Calculated properties

Compound, System, Theory, Remark, Result
H interstitial in amorphous In-Ga-Zn-O (In:Ga:Zn = 1:1:2), independent structural model 8 with 162 atoms, DFT (r2SCAN), a learned potential made the glass; not checked against measurements, "mean energy over all O sites, relative to the most stable form found (charge +1) 0.71 eV; standard deviation of the energy over all O sites (charge +1) 0.33 eV"
H_i in low-density a-InGaZnO4 (ρ = 5.53 g/cm³), independent structural model 4 with 168 atoms, DFT (r2SCAN), a learned potential made the glass; not checked against measurements, "mean energy over all O sites, relative to the most stable form found (charge +1) 0.91 eV; standard deviation of the energy over all O sites (charge +1) 0.40 eV"
H interstitial defect in amorphous Ga2O3, independent structural model 7 with 180 atoms, DFT (r2SCAN), a learned potential made the glass; not checked against measurements, "mean energy over all O sites, relative to the most stable form found (charge +1) 0.86 eV; standard deviation of the energy over all O sites (charge +1) 0.40 eV"
H interstitial in amorphous In-Ga-Zn-O (In:Ga:Zn = 10:1:1), independent structural model 6 with 177 atoms, DFT (r2SCAN), a learned potential made the glass; not checked against measurements, "mean energy over all O sites, relative to the most stable form found (charge +1) 0.82 eV; standard deviation of the energy over all O sites (charge +1) 0.38 eV"
oxygen vacancy (V_O) in amorphous indium gallium oxide with In:Ga = 2:1, independent structural model 3 with 180 atoms, DFT (r2SCAN), a learned potential made the glass; not checked against measurements, "mean energy over all O sites, relative to the most stable form found (charge +2, each only locally relaxed) 1.61 eV; standard deviation of the energy over all O sites (charge +2, each only locally relaxed) 0.67 eV"
an O vacancy in amorphous In-Ga-Zn oxide (In:Ga:Zn = 5:1:6), 162-atom sample no. 3, DFT (r2SCAN), a learned potential made the glass; not checked against measurements, "mean energy over all O sites, relative to the most stable form found (charge +2, each only locally relaxed) 1.63 eV; standard deviation of the energy over all O sites (charge +2, each only locally relaxed) 0.65 eV"
H interstitial in amorphous In-Ga-Zn-O (In:Ga:Zn = 2:3:1), independent structural model 7 with 174 atoms, DFT (r2SCAN), a learned potential made the glass; not checked against measurements, "mean energy over all O sites, relative to the most stable form found (charge +1) 0.93 eV; standard deviation of the energy over all O sites (charge +1) 0.37 eV"
oxygen vacancy in 4:1:1 amorphous In-Ga-Zn oxide (In:Ga:Zn cation ratio), independent structural model 1 with 174 atoms, DFT (r2SCAN), a learned potential made the glass; not checked against measurements, "mean energy over all O sites, relative to the most stable form found (charge +2, each only locally relaxed) 1.62 eV; standard deviation of the energy over all O sites (charge +2, each only locally relaxed) 0.72 eV"
an O vacancy in amorphous In-Ga oxide (In:Ga = 1:1), 180-atom sample no. 5, DFT (r2SCAN), a learned potential made the glass; not checked against measurements, "mean energy over all O sites, relative to the most stable form found (charge +2, each only locally relaxed) 1.76 eV; standard deviation of the energy over all O sites (charge +2, each only locally relaxed) 0.78 eV"
oxygen vacancy (V_O) in amorphous gallium zinc oxide with Ga:Zn = 5:1, independent structural model 2 with 174 atoms, DFT (r2SCAN), a learned potential made the glass; not checked against measurements, "mean energy over all O sites, relative to the most stable form found (charge +2, each only locally relaxed) 1.89 eV; standard deviation of the energy over all O sites (charge +2, each only locally relaxed) 0.77 eV"
interstitial H in amorphous In-Zn oxide (In:Zn = 1:2), 156-atom sample no. 5, DFT (r2SCAN), a learned potential made the glass; not checked against measurements, "mean energy over all O sites, relative to the most stable form found (charge +1) 0.78 eV; standard deviation of the energy over all O sites (charge +1) 0.34 eV"
H interstitial in amorphous In-Ga-Zn-O (In:Ga:Zn = 2:1:3), independent structural model 7 with 162 atoms, DFT (r2SCAN), a learned potential made the glass; not checked against measurements, "mean energy over all O sites, relative to the most stable form found (charge +1) 0.74 eV; standard deviation of the energy over all O sites (charge +1) 0.35 eV"
amorphous gallium zinc oxide (Ga:Zn = 1:1 in atomic ratio) with interstitial hydrogen, independent structural model 1 with 162 atoms, DFT (r2SCAN), a learned potential made the glass; not checked against measurements, "mean energy over all O sites, relative to the most stable form found (charge +1) 0.75 eV; standard deviation of the energy over all O sites (charge +1) 0.34 eV"
oxygen vacancy (V_O) in amorphous gallium zinc oxide with Ga:Zn = 2:1, independent structural model 8 with 168 atoms, DFT (r2SCAN), a learned potential made the glass; not checked against measurements, "mean energy over all O sites, relative to the most stable form found (charge +2, each only locally relaxed) 1.96 eV; standard deviation of the energy over all O sites (charge +2, each only locally relaxed) 0.80 eV"
oxygen vacancy (V_O) in amorphous indium gallium oxide with In:Ga = 3:1, independent structural model 1 with 180 atoms, DFT (r2SCAN), a learned potential made the glass; not checked against measurements, "mean energy over all O sites, relative to the most stable form found (charge +2, each only locally relaxed) 1.40 eV; standard deviation of the energy over all O sites (charge +2, each only locally relaxed) 0.64 eV"
interstitial H in amorphous In-Ga-Zn oxide (In:Ga:Zn = 1:2:1), 171-atom sample no. 1, DFT (r2SCAN), a learned potential made the glass; not checked against measurements, "mean energy over all O sites, relative to the most stable form found (charge +1) 0.92 eV; standard deviation of the energy over all O sites (charge +1) 0.33 eV"
oxygen vacancy (V_O) in amorphous gallium zinc oxide with Ga:Zn = 1:2, independent structural model 6 with 156 atoms, DFT (r2SCAN), a learned potential made the glass; not checked against measurements, "mean energy over all O sites, relative to the most stable form found (charge +2, each only locally relaxed) 1.65 eV; standard deviation of the energy over all O sites (charge +2, each only locally relaxed) 0.73 eV"
H interstitial in amorphous In-Ga-Zn-O (In:Ga:Zn = 5:1:3), independent structural model 2 with 168 atoms, DFT (r2SCAN), a learned potential made the glass; not checked against measurements, "mean energy over all O sites, relative to the most stable form found (charge +1) 1.20 eV; standard deviation of the energy over all O sites (charge +1) 0.40 eV"
an O vacancy in amorphous In-Ga-Zn oxide (In:Ga:Zn = 2:1:1), 171-atom sample no. 3, DFT (r2SCAN), a learned potential made the glass; not checked against measurements, "mean energy over all O sites, relative to the most stable form found (charge +2, each only locally relaxed) 1.44 eV; standard deviation of the energy over all O sites (charge +2, each only locally relaxed) 0.52 eV"